According to DD-r2SCANH, monoclinic CHN$_{5}$O$_{3}$ in Cc has a calculated band gap of 7.0 eV. At the r²SCAN level, trigonal CsLiZrF$_{6}$ in P312 (under biaxial strain of +3% in the (0001) plane, other dimensions fixed) shows a calculated band gap of 7.6 eV. According to r²SCAN, tetragonal Ce$_{3}$Ni$_{2}$B$_{2}$N$_{3}$ in I4/mmm ((001) biaxial strain, ε = -0.5%) has a density of states within about 0.2 eV of the Fermi level of 0.943 states/eV per atom, an energy relative to the unstrained cell of 0.592 meV/atom and a mean in-plane stress, positive in tension of -1.796 GPa. At the HSE level, orthorhombic Li$_{3}$N in Cmcm shows a median energy of the optical transitions of 6.574 eV and an energy relative to the Pm-3m structure of -3.39 meV/atom. According to DFT-LDA, HfSn2S5Se in Cm (at 1 GPa) has a mean electron effective mass of 0.93 electron masses. At the r²SCAN level, Zr3Pt2Si4 in C2/m (+1.5% biaxial strain in the (010) plane) shows a reflectance at 589 nm of 53.83 %, a refractive index at 589 nm of 3.358, an extinction coefficient at 589 nm of 3.178, a refractive index at 193 nm of 1.986 and an extinction coefficient at 193 nm of 2.298. According to r²SCAN, Ta4FeP in P4/mcc has a reflectance at 589 nm of 53.76 % and a refractive index at 193 nm of 2.010. According to r²SCAN, orthorhombic Ge$_{5}$C in Fmmm has a density of states within about 0.4 eV of the Fermi level of 0.160 states/eV per atom.